First-principles data

[GAM] MgCdTe2 in C2/m, neutral Te vacancy (next to 4 Cd and 2 Mg), 48-atom cell, from the pure elements (remark: doubtful: it includes the strain energy of another functional's geometry): defect formation energy = 0.19 eV
[r2SCAN meta-GGA] Ag₃AsCa₃Sb₂ in P6̄2m, #189, (101̄0) surface plane, t_film = 6.3 Å: γ_surf = 0.91 J/m^2
[DFT (PBEsol)] AgBaPdZn₂ in F222, #22: Debye temperature derived from elastic moduli = 161.5 K
[DFT (PBEsol)] Ge₂HfNi₂ in I4/mmm, #139: average DOS within approximately ±0.2 eV of the Fermi level = 0.574 states/eV per atom, VRH shear modulus G = 54.41 GPa, VRH Young's modulus = 147.4 GPa, elastic stiffness c11 = 208.6 GPa, elastic stiffness c12 = 136.5 GPa, elastic stiffness c13 = 147.0 GPa
[HSE06 hybrid DFT] Ba₃Cl₂Si in Immm, #71, (100) surface plane, t_film = 4.7 Å: theoretical minimum vertical band gap = 0.528 eV
[HSE06 hybrid DFT] Al25Te2P27 in Imm2, middle pair: theoretical widest gap in the density of states around EF = 0.409 eV
[r2SCAN+D3(BJ)] Mg3SnSe4 in I-42m: average volume per atom = 28.6 Å³ per atom
[HSE06 hybrid DFT] HfN₂Sc in P4/mmm, #123, titanium replacing hafnium, 1 out of 8: average DOS within approximately ±0.4 eV of the Fermi level = 0.192 states/eV per atom